Calculated properties

## HfO2(001) (monoclinic, clean surface), ordered monolayer of the phosphonic acid C11H23O3P (R-PO(OH)2 → RPO3H* + H*, R = undec-10-enyl, H* on a surface anion), 2.53 molecules/nm², 2 per cell
rev-vdW-DF2 results
remark: not checked against measurements; the surface may rebuild to a lower form; protons moved, so the layer isn't quite the equation's product; includes a rearrangement of the surface
per-molecule reaction energy ΔEr (from the uncoated surface and gaseous reactant, ΔEr < 0 favorable): -4.45 eV
ΔE_rxn per unit area (vs uncoated surface + gas, negative if exothermic): -11.3 eV/nm²

## Ni2Si (space group Pnma), Mn migration by the vacancy mechanism, on Ni's site, paired with a vacancy of Ni, axes b < a < c
DFT-r2SCAN results
remark: not checked against measurements
solute–vacancy binding enthalpy at 0 K (positive when the pair is bound): 0.15 eV

## polar Pca2₁ phase of Hf0.5Zr0.5O2 with 12.5 cat.% Sc and 6.25 cat.% W, cell and ions relaxed to zero stress, single Hf13Zr13Sc4W2O64 SQS cell
DFT-r2SCAN results
one third of the trace of the static dielectric tensor at fixed strain: 25.1
static relative permittivity εr along the long axis a at constant strain: 20.8
static dielectric constant along b at fixed strain: 27.7
static dielectric constant along the polar c axis at fixed strain: 26.9

## rhombohedral lanthanum aluminate (space group R-3c), nitrogen–hafnium complex (NO–HfAl), minimum-energy configuration at every charge state
DFT-HSE06 results
remark: rough, as the host's stress is far from linear; not checked against measurements
relaxation volume of the defect with charge 0: 18.1 Å3
slope of the defect formation energy versus biaxial strain in the (001) plane (tensile positive) for charge state 0: -363 meV/%
dE_f/dε for uniaxial stress ∥ [100] (ε > 0 in tension, q = 0, min. over orientations): -117 meV/%
rate of change of the formation energy with uniaxial-stress tensile strain along [100], q = 0, highest value over orientations: -9 meV/%

## amorphous HfO2 on amorphous InGaZn4O7, Hf atom (bonded to 6 O at 2.01 to 2.24 Å; 2.5 Å from the defect's centre; 4.3 Å into the amorphous HfO2 from the interface) at an O vacancy (charge +2; 3.1 Å into the amorphous HfO2 from the interface) in a stack
PBEsol ΔSCF on HSE06 geometries results
remark: atoms' shifts narrowly missed their lab check; one small model of the interface; includes a wider rearrangement of the stack; the frozen core made Hf's shifts 21% too large in test molecules
ΔBE(Hf 4f) vs. the interior mean of defect-free amorphous HfO2: 0.42 eV
initial-state term of the Hf 4f XPS chemical shift, measured from the mean peak position within the amorphous HfO2 layer of the model without the defect: 0.44 eV
ΔBE(Hf 4f), final-state component, w.r.t. avg. BE inside defect-free a-HfO2: -0.02 eV

## zinc-blende CdTe (space group F-43m), vacancy of Cd next to a vacancy of Te, charge +2, atom: Te with 1 Te at 2.81 Å and 2 Cd at 2.86 to 2.91 Å, 2.2 Å from the defect
PBEsol ΔSCF on r2SCAN geometries results
remark: such values missed their lab check, which had only other elements; less sure, as charge may have moved towards the hole
Te 3d BE shift vs. pristine crystal: 0.76 eV

## tetragonal germanium dioxide, gallium–aluminum complex (GaGe–AlGe), charge 0, spin 1, about Cs symmetry, nucleus: Al with 6 O at 1.84 to 2.00 Å, part of the defect, 2.0 Å from the atom with the most spin
PBEsol on HSE06 geometries results
remark: not a gapped ground state in this method
quadrupole coupling constant CQ(²⁷Al): -4.04 MHz
Voronoi spin population of the atom: -0.005 electrons

## cell of 16 MgO formula units in the NaCl structure with 4 Be substituting for Mg, single quasirandom supercell, space group P1, (001) film with in-plane lattice fixed to that of NbN
r2SCAN+rVV10 results
remark: not checked against measurements; the rock-salt cell is far from its ideal form
maximum Mg displacement from the ideal position: 0.58 angstrom
maximum O displacement from the ideal position: 0.94 angstrom

## gallium phosphide, vacancy–nitrogen complex (VGa–NP), charge -1, spin 1, about C3v symmetry, nucleus: Ga with 4 P at 2.36 to 2.37 Å, 4.64 Å from the atom with the most spin, mean of 3 alike
PBEsol on HSE06 geometries results
remark: the isotropic part lacks core polarization
⁶⁹Ga isotropic hyperfine coupling: -4.48 MHz
axial hyperfine coupling constant b of ⁶⁹Ga (with A∥ = a + 2b): -0.12 MHz

## bare α-Al2O3(0001), reaction Al(OiPr)2* + iPrOH(g) → Al(OiPr)3* + H* (on O) at a top Al atom (originally bonded to 3 O), 1.37 nm² cell
RPBE//r2SCAN+rVV10 results
remark: not checked against measurements
reaction energy of the ligand uptake step: -2.17 eV

## cyclo-C(CH2)CHCHCHCH adsorbed on the Hf/N-terminated HfN(100) surface
r2SCAN+rVV10//rev-vdW-DF2 results
remark: the same calculation in rev-vdW-DF2 missed its lab check
E_ads (negative if bound): -3.90 eV
formation energy w.r.t. CH4(g) + H2(g): 4.94 eV

## alpha-quartz SiO2 (space group P3221), As on Si's site next to Ga on Si's site, charge -1, spin 1/2, about C1 symmetry, nucleus: O with 1 Si at 1.62 Å and 1 As at 1.88 Å, 1.88 Å from the atom with the most spin
DD-PBE0 on HSE06 geometries results
remark: this charge is never the stable one; the sign means little, as η is near 1
¹⁷O nuclear quadrupole coupling e²Qq/h: 5.36 MHz

## solution-phase oxidation by HO2⁻ of the Si–Si linkage in SiF3–SiH(SiH3)2 (a cluster mimicking silicon, with water as solvent), +3 explicit H₂O, c(etchant) = 1 mol/L, stepwise oxidation, alternative to the most favorable path found
PBE0-D3(BJ)/SMD//B3LYP-D4 results
remark: this method missed its lab check; rough, as a constrained structure stands in for a saddle
activation free energy at 25 °C (largest rise from the reactants or any earlier minimum): 37.2 kJ mol⁻¹

## short-circuited Pt(111)/Hf0.5Zr0.5O2(111)/Pt(111) capacitor with the film in the ferroelectric Pca2_1 phase, 6 cation planes thick, ordered alloy, fcc Pt strained to fit the film, abrupt single-domain model, polarization counted from cubic fluorite, polarized from bottom to top, with one O vacancy just above cation plane 5 from the bottom (by its place in the cubic fluorite), on a site that is fourfold in the bulk, one per 45 Å², neutral cell, planes counted from the interface that the polarization points away from
r2SCAN+rVV10 results
remark: not checked against measurements; an electrode reconstructed
change in band position relative to the Fermi level in cation plane 1 on introducing the defect: -0.25 eV
change in band position relative to the Fermi level in cation plane 2 on introducing the defect: -0.44 eV
change in band position relative to the Fermi level in cation plane 3 on introducing the defect: -0.68 eV
change in band position relative to the Fermi level in cation plane 4 on introducing the defect: -0.94 eV
change in band position relative to the Fermi level in cation plane 5 on introducing the defect: -0.85 eV
change in band position relative to the Fermi level in cation plane 6 on introducing the defect: -0.44 eV

## amorphous In-Ga-Zn-O (In:Ga:Zn = 2:1:3), Zn atom (bonded to 4 O at 1.91 to 2.08 Å), pristine, quenched model 6
LAK on r2SCAN geometries results
remark: such values missed their lab check; a learned potential made the glass
⁶⁷Zn C_Q: -12.8 MHz

## threefold-coordinated Ge atom bonded to two Ge and one O, close to the Al2O3/Ge(001) interface, 0.3 Å into the Ge from interface 2, the lower (001) face of Ge against Al2O3, total charge 0, reaction: Ge-H → bare Ge + H on a nearby anion
DFT-HSE06 results
remark: one path at one site in one model; the products have a lower arrangement; not checked against measurements
reverse activation energy: 0.44 eV
reaction energy: 0.02 eV

## RuHF4 + H → RuF4 + H2 reaction with all species adsorbed on Ru(0001)
harmonic transition-state theory on optB88-vdW//rev-vdW-DF2 results
remark: the same calculation in rev-vdW-DF2 missed its lab check on barriers; the saddle has no imaginary mode on a rigid slab
log₁₀(k1/s⁻¹), forward step, per site with θ = 1 for each adsorbed reactant, T = 200 °C: 3.3
log₁₀(k1/s⁻¹), forward step, per site with θ = 1 for each adsorbed reactant, T = 300 °C: 5.2
log₁₀(k1/s⁻¹), forward step, per site with θ = 1 for each adsorbed reactant, T = 400 °C: 6.5
lg(k_rev/s⁻¹) at 300 °C, site-normalised, unit coverages: 6.3

## NH2/NH-terminated β-Si3N4(10-10) (4.5 NH2/nm², 4.5 NH/nm²), etch step (*N)3Si(NH2) + HF(g) + H2O(g) → (*N)3SiF + H2O(g) + NH3(g) (HF replacing NH2, with H2O as the proton's relay), periodic slab with a lateral area of 1.32 nm²
HSE06-D3(BJ)//r2SCAN+rVV10 with a CCSD(T) cluster correction results
remark: r2SCAN+rVV10 missed its lab check on barriers; a proton is already shared or passed in the adsorbed state
E_act (adsorbed reactants → TS): 0.86 eV

## zinc-blende GaAs (space group F-43m), Sn on Ga's site next to Zn on Ga's site, charge 0, atom: As with 2 Ga at 2.44 Å, 1 Zn at 2.45 Å and 1 Sn at 2.58 Å, 2.5 Å from the defect
HSE06 ΔSCF on r2SCAN geometries results
remark: such values missed their lab check; one k-point can split like atoms by about 0.3 eV
As 3d BE shift vs. pristine crystal: -0.01 eV

## silicon, tin–selenium complex (SnSi–SeSi), total magnetic moment 1 μB for q = +1 and 0 μB for q = 0
DFT-HSE06 results
configuration-coordinate difference ΔQ between the q = +1 and q = 0 equilibrium geometries: 0.41 amu^½ Å
largest single-atom relaxation between charge states +1 and 0: 0.03 angstrom

## (0001) face of wurtzite-structure ZnO after hydroxylation, carrying 5.6 OH bridges per nm², surface O atom (bonded to 2 H and Zn; donating 2 H bonds to O; 0.6 Å above the adsorbate-free surface's top heavy atom) beside reacted SiH4 (split into SiH3 (on O) and H (on Zn)), θ = 0.92 nm⁻²
PBEsol ΔSCF on r2SCAN+rVV10 geometries results
remark: its lab check passed, but had no case like this; the slab has an unscreened polarization field; the slab's own field lowers the top's lines by roughly 0.2 eV against the substrate's; other products may be lower
BE(O 1s) relative to E_vac of the surface prior to adsorption (single-line experimental calibration): 535.67 eV
O 1s binding energy shift relative to the substrate peak: 2.15 eV

## antipolar Pbca phase of HfO2 with La substituted on 12.5% of the cation sites and 3.12% of the O sites vacant for charge compensation, in-plane lattice fixed to the polar phase's (001) plane at +2% biaxial strain, most stable orientation of this phase, one Hf28La4O62 special quasirandom structure
DFT (LDA) results
remark: not checked against measurements
short lattice constant of the pseudocubic cell: 4.951 angstrom
median of the three pseudocubic lattice parameters: 5.150 angstrom
largest pseudocubic lattice parameter: 5.315 angstrom

## HfZrO4 (space group Cmmm), W on Zr's site, in the growth that favours it most, with chemical potentials relative to the elements of 0 eV for W and -4.94 eV for Zr
r2SCAN with HSE06 band edges results
remark: the host itself is unstable; the chemical potentials are unsure; not checked against measurements
energy of formation for net charge -2 with the electron chemical potential at the VBM: 9.80 eV
energy of formation for net charge -3 with the electron chemical potential at the VBM: 14.76 eV

## aluminum nitride, beryllium–beryllium complex (BeAl–BeAl), charge -1, spin 1/2, about Cs symmetry, nucleus: N with 1 Be at 1.71 Å and 3 Al at 1.88 Å, 3.22 Å from the atom with the most spin
DD-PBE0 on HSE06 geometries results
¹⁴N isotropic hyperfine coupling constant: 1.80 MHz
¹⁴N dipolar HFCC A_dip (A∥ = A_iso + 2A_dip): 1.09 MHz
quadrupolar coupling constant CQ for nitrogen-14: -0.30 MHz
Voronoi spin population of the atom: 0.018 electrons